orthorhombic TaVGe (space group Pnma), point defect Zr_{V}, 25% Zr doping by AM05 -> D(E) averaged from about 0.4 eV below to about 0.4 eV above E_F 0.440 states/eV per atom
monoclinic ScTaO4 (space group P2_1) by r²SCAN -> lattice parameter a 5.022 angstrom, lattice parameter b 5.069 angstrom, lattice parameter c 5.233 angstrom, crystallographic density D_x 7.328 g/cm³, nearest-neighbor distance averaged over all atoms 2.016 angstrom, ∠(a, c) of the conventional cell 99.50 degrees
orthorhombic Cd2SSe (space group Pmmn), (001) surface, d_slab = 7.8 Å by PET-OMAD-S (machine-learned potential) -> surface energy γ 0.5 J/m²
Cu2CdSnTe4 (space group I-42m), Mg substituting for Cu, 1 in 8 by r²SCAN -> substitution energy E_sub -1.0 eV
monoclinic BaCuCrTe3 (space group P2_1/m), point defect V_{Ba}⁰, 24-atom host supercell by r²SCAN -> average outward movement of the atoms coordinating the defect site -0.018 angstrom, maximum atomic displacement in the host lattice 0.085 angstrom
cubic Ra2PbTeO6 (space group Fm-3m) by PET-MAD-S 1.6 (machine-learned potential) -> longitudinal wave velocity of the polycrystalline aggregate 4.225 km s⁻¹, polycrystalline transverse sound velocity 2.016 km s⁻¹, Debye temperature from elastic wave velocities 262.3 K
tetragonal MoGeSi (space group P4/nmm), point defect V_{Si}⁰, 24-atom host supercell by r²SCAN -> D(E) averaged from about 0.4 eV below to about 0.4 eV above E_F 0.311 states/eV per atom
rhombohedral Sn2PtSe6 (space group R-3) by rev-vdW-DF2 -> m_h* (harmonic average over directions) 0.285 mₑ
tetragonal Li2CaHfF8 (space group I-4) by DD-r²SCANH -> theoretical largest eigenvalue gap in the neighborhood of the Fermi level 13.04 eV, theoretical energy gap between occupied and unoccupied states 13.04 eV
tetragonal MgLa2Cu2 (space group P4/mbm), (101) surface, d_slab = 5.2 Å by vdW-DF-C09 (remark: doubtful: it includes the strain energy of another functional's geometry) -> surface energy γ 1.4 J/m²
monoclinic CoFCl (space group P2_1/m) by r²SCAN+rVV10 -> maximum local spin moment 2.632 Bohr magnetons
rhombohedral Zn2In3MnS8 (space group R-3m) by GGA-PBEsol -> net magnetic moment μ 0.3 μB per atom
tetragonal SrCaAg2 (space group P4/mmm), (110) surface, d_slab = 5.3 Å by GGA-PBEsol -> vacuum work function 2.5 eV
monoclinic Ag2BrCl3 (space group Pm), nanosheet, 3 monolayers by r²SCAN+D3(BJ) (remark: doubtful) -> vacuum work function 7.0 eV
L12 TiCo3 (space group Pm-3m), point defect Pt_{Co}, on 1 of 24 sublattice sites by GGA-PBEsol -> D(E) averaged from about 0.4 eV below to about 0.4 eV above E_F 1.325 states/eV per atom, DOS spin polarization near E_F -11.64 %, total magnetic moment per cell 4.534 Bohr magnetons, maximum local spin moment 0.352 Bohr magnetons
Ca4InSb (space group P4/mmm), Cd substituting for Sb, 1 in 4 by r²SCAN -> substitution energy E_sub 3.2 eV
tetragonal NbRh (space group P4/mmm), point defect Bi_{Nb}, on 1 of 16 sublattice sites by HSE06 -> D(E) averaged from about 0.4 eV below to about 0.4 eV above E_F 0.651 states/eV per atom
WMo3Se6Te2 (space group Pmm2), Sb substituting for Te, 1 in 4 by r²SCAN+rVV10 (remark: doubtful: the moment doesn't fit the electron count, so bands are partly filled on this k-mesh) -> total magnetic moment per cell 0.877 Bohr magnetons, maximum local spin moment 0.175 Bohr magnetons
trigonal HfPd3Al2 (space group P-3m1), (10-10) surface, d_slab = 3.8 Å by r²SCAN -> vacuum work function 3.7 eV
tetragonal V2Au3 (space group P4/nmm), (110) surface, d_slab = 7.0 Å by GGA-PBEsol (remark: not the ground state; doubtful) -> vacuum work function 4.8 eV
tetragonal Mg2PtSn (space group P4/mmm), point defect Cu_{Pt}, on 1 of 8 sublattice sites by sX-LDA -> D(E) averaged from about 0.4 eV below to about 0.4 eV above E_F 0.295 states/eV per atom
tetragonal Zn2SeTe (space group I-42d), (110) surface, d_slab = 18.6 Å by r²SCAN -> theoretical E_g 2.0 eV [lab value: bulk ZnSe0.5Te0.5 (alloy, F-43m): band gap = 2.12 eV]
monoclinic Sr3Au4Cu2 (space group C2/m) by r²SCAN -> D(E) averaged from about 0.4 eV below to about 0.4 eV above E_F 0.375 states/eV per atom
orthorhombic Ag2SiTe3 (space group Imm2), (010) surface, d_slab = 6.5 Å by r²SCAN -> vacuum work function 4.8 eV
CdZnSeTe (space group Pm), Sb substituting for Cd (site 2 of 2), 1 in 8 by HSE06 -> theoretical largest eigenvalue gap in the neighborhood of the Fermi level 1.524 eV, theoretical energy gap between occupied and unoccupied states 0.000 eV
monoclinic Zr10NiSnSb4 (space group C2), point defect Sn_{Zr}⁰ (6-fold site), pure-element reservoirs, 32-atom supercell by HSE06 (remark: doubtful: it includes the strain energy of another functional's geometry) -> formation energy 1.6 eV
Mg2YAu (space group Cmcm) by r²SCAN -> D(E) averaged from about 0.2 eV below to about 0.2 eV above E_F 0.578 states/eV per atom
trigonal Ba3Se2Po (space group P-3m1), (10-10) surface, d_slab = 4.1 Å by r²SCAN -> E_vac − E_VBM 3.6 eV
VAl5 (space group P6322) by GGA-PBEsol -> D(E) averaged from about 0.4 eV below to about 0.4 eV above E_F 0.629 states/eV per atom, DOS spin polarization near E_F -10.25 %, Voigt–Reuss–Hill shear modulus 69.32 GPa, Hill-averaged Young's modulus 171.9 GPa, elastic tensor component C11 188.8 GPa, elastic tensor component C12 62.97 GPa
VFe2Pt3, (110) slab, ~8 Å thick ({110} of the parent tetragonal lattice) by BEEF-vdW -> D(E) averaged from about 0.2 eV below to about 0.2 eV above E_F 1.163 states/eV per atom, DOS spin polarization near E_F -30.41 %, maximum local spin moment 3.034 Bohr magnetons
ScI3, point defect Lu_{Sc} in a sheet, on 1 of 8 sublattice sites by r²SCAN -> conduction band minimum below the vacuum level 4.0 eV
Ti5Cu3Al2 (space group P3m1), neutral Al-on-Ti antisite (site 4 of 5), 40-atom cell by GGA-PBEsol -> D(E) averaged from about 0.4 eV below to about 0.4 eV above E_F 0.832 states/eV per atom